{"formula": "ScMoZn4", "sg": "F-43m, #216", "xc": "r²SCAN", "formation energy from the elements [eV/atom]": -0.17}
{"formula": "monoclinic Ba2BiSbO6", "xc": "r²SCAN", "ρ_calc [g/cm3]": 7.41, "ΔE vs. competing phases [meV per atom]": -42, "cohesive energy per atom [eV/atom]": 4.83}
{"formula": "Cu2AgAu7AlO2", "sg": "P3m1, #156", "xc": "r2SCAN+rVV10", "calculated bandgap [eV]": 0.00}
{"formula": "In13N3", "sg": "R3m, #160", "xc": "r2SCAN+rVV10", "Fermi velocity (RMS average) [10⁵ m/s]": 10.87, "resistivity scaling figure of merit ρ_0 × λ [10⁻¹⁶ Ω m²]": 19.0, "ρ × λ (worst-case axis) [10⁻¹⁶ Ω m²]": 98.3, "max. eigenvalue of the ω_p tensor [eV]": 6.64, "plasma frequency anisotropy (ω_p,max − ω_p,min) [eV]": 4.58}
{"formula": "MgCuGe", "sg": "F-43m, #216", "xc": "r²SCAN", "smallest principal value of ħω_p [eV]": 7.10, "flat-surface absorptance averaged over the solar spectrum [%]": 30, "quasi-static Q_LSPR (−ε_1/ε_2) at 555 nm": 0.50, "reflectance at 555 nm [%]": 32, "T_vis (daylight, 10 nm thick film) [%]": 82, "555 nm reflectivity contrast between light polarizations [points]": 0}
{"formula": "Na2PdSn2", "sg": "I4_1/amd, #141", "xc": "r²SCAN", "color coordinate difference a* − b*": 2}
{"formula": "ZrTi2Tc2", "sg": "I4/mmm, #139", "xc": "anisotropic Eliashberg theory in r2SCAN", "superconducting transition temperature from anisotropic Eliashberg theory with the r2SCAN functional [K]": 2.9}
{"formula": "Sc3CdO", "sg": "Pm-3m, #221", "xc": "r²SCAN", "r2SCAN square-wire resistivity ρ (w = 8 nm, T = 300 K) [μΩ·cm]": 36.6}